DFT results

| compound | symmetry | functional | result |
|---|---|---|---|
| rhombohedral Dy3Li4Te8Tm | R-3m | r²SCAN+rVV10 | average electron effective mass 0.42 mₑ |
| tetragonal Au2RhY | I-4m2 | r2SCAN | Y 4d PDOS per atom integrated over occupied states 2.2; mean energy of the filled yttrium 4d states measured from the Fermi level -3.02 eV; Rh 4d PDOS per atom integrated over occupied states 8.6; mean energy of the filled rhodium 4d states measured from the Fermi level -1.49 eV; Au 5d PDOS per atom integrated over occupied states 9.6; mean energy of the filled gold 5d states measured from the Fermi level -4.72 eV |
| orthorhombic BeMnRb2S4 | Fddd | r²SCAN+rVV10 | EFG tensor eigenvalue V_zz for Rb 2.90 ×10²¹ V/m²; asymmetry parameter of the electric field gradient at Rb 0.14; magnitude of e²qQ/h at the Rb site 9.37 MHz; highest pure quadrupole resonance frequency of rubidium 4.70 MHz; EFG tensor eigenvalue V_zz for Be 0.013 ×10²¹ V/m²; asymmetry parameter of the electric field gradient at Be 0.36 |
| HfZr2Ni4Bi4 | I-42m | r²SCAN shifted to the HSE06 gap | long-wavelength limit of the optical refractive index n_∞ 4.39; high-frequency dielectric constant ε_∞ 19.3; n(589 nm) 5.46; long-wavelength birefringence 0.042; refractive-index anisotropy at 589 nm 0.500; photon energy hν at the 1 per micron onset of direct absorption 1.27 eV |